First-principles data

Crystal, Space group, Case, Method, Remark, Result
titanium nitride (TiN), "Fm-3m, #225", "shear plane (111), shear direction [-1-12], remaining stresses zero", r2SCAN, -, lowest Christoffel eigenvalue ρv² over all propagation directions at 14% shear strain 108.0 GPa
tungsten (W), "Im-3m, #229", "shear plane (112), shear direction [11-1], remaining stresses zero", r2SCAN, -, lowest Christoffel eigenvalue ρv² over all propagation directions at 21% shear strain 49.3 GPa; lowest Christoffel eigenvalue ρv² over all propagation directions at 28% shear strain 10.4 GPa
rhodium (Rh), "Fm-3m, #225", "uniaxial tension along [100] superimposed on a constant hydrostatic pressure of 4 GPa, other stress components relaxed, stress and strain relative to the hydrostatic state", r2SCAN, "run without spin, though a magnetic state lies lower at the highest stress; past the first instability in r2SCAN", effective elastic modulus of the slowest sound wave at tensile strain ε = 12.5% 65.4 GPa; effective elastic modulus of the slowest sound wave at tensile strain ε = 15% 36.8 GPa; effective elastic modulus of the slowest sound wave at tensile strain ε = 25% 11.5 GPa
Ir, Fm-3m, "under a constant hydrostatic pressure of 8 GPa, in shear on (111) along [11-2], other stresses relaxed, stress and strain counted from the hydrostatic state", r2SCAN, -, lowest Christoffel eigenvalue ρv² over all propagation directions at 7% shear strain 158.0 GPa; lowest Christoffel eigenvalue ρv² over all propagation directions at 10.5% shear strain 104.5 GPa